DFT results

| compound | space group | case | theory | remark | result |
|---|---|---|---|---|---|
| added Ti atom in a-Ta4N | - | initial guess: largest voids, structure relaxed, mean across sites | RPBE on r2SCAN geometries | not checked against measurements; a learned potential made the glass | solution energy relative to bulk Ti -0.18 eV |
| gas-phase dissociative ionization e⁻ + SnMe(NH2) → Sn(NH2)⁺ + CH3 + 2 e⁻ | - | - | ωB97M-V//ωB97X-D3(BJ) | not checked against measurements | thermodynamic threshold (T = 0 K) 9.05 eV |
| SiI3N(C(CH3)(NCH3))(CH3)_ad → SiI2N(C(CH3)(NCH3))(CH3)_ad + I_ad at the silicon-terminated (011) surface of MnP-structured RhSi (b < a < c) | - | - | harmonic transition-state theory on rev-vdW-DF2 | this method missed its lab check on barriers; a lower, chelated state may have been missed | log₁₀ of the forward rate constant kf (s⁻¹) at 200 °C 12.3; log₁₀ of the forward rate constant kf (s⁻¹) at 300 °C 12.3; log₁₀ of the forward rate constant kf (s⁻¹) at 400 °C 12.3 |
| amorphous Ga-Zn oxide (Ga:Zn = 5:1) | - | O atom (bonded to 3 Ga; 2.69 Å from the defect) at interstitial H (charge -1; as a hydroxyl; nearest metals Ga at 2.6 Å, Zn at 2.7 Å, Ga at 3.1 Å, Ga at 3.2 Å and Ga at 3.3 Å) | DFT (r2SCAN) | such values missed their lab check; a learned potential made the glass; metals trap two of the electrons, and in HSE06 such forms are almost never as stable as charge +1; includes a lasting rearrangement of the glass | C_Q(¹⁷O) 4.62 MHz; quadrupolar asymmetry 0.17 |
| perovskite SrTiO3 with 1 Nb for Ti and 1 N for O in 4 formula units | - | lowest arrangement found, stress-free, space group P4 | r2SCAN+rVV10 | not checked against measurements | max. O displacement from ideal site 0.32 Å; max. N displacement from ideal site 0.03 Å |
| (-111) crystal plane of beta-phase ZrF4, as a surface | - | reaction Zr* + 4 F* + Ga(NMe2)3(g) → Zr vacancy + ZrF3(NMe2)(g) + GaF(NMe2)2(g) at a top Zr atom (originally bonded to 6 F), 1.80 nm² slab cell | r2SCAN+rVV10 | this method missed its lab check on which materials etch | overall reaction energy per atom removed 3.14 eV |
| adsorbed Cu 6-mer on clean rutile-type TiO2(110) | - | most favorable lying-down configuration | r2SCAN+rVV10 | depends on the slab's thickness | shortest Cu-Cu bond length in the cluster 2.33 Å; d_min to surface O 1.95 Å; Bader charge transfer from the cluster to the support (positive when the cluster loses electrons) 1.70 e; sum of the Hirshfeld spin moments of the cluster atoms 0.0 Bohr magnetons; cluster adhesion energy referenced to the unrelaxed gas-phase cluster in its supported shape (positive means bound) 5.27 eV |
| beta-Si3N4 | P63/m | N on Si's site, net spin 0 μB at charge -1 and 1 μB at charge -2 | HISS | - | ΔQ (-1/-2) 1.26 amu^½ Å; largest atom displacement on changing charge state, -1/-2 0.24 Å |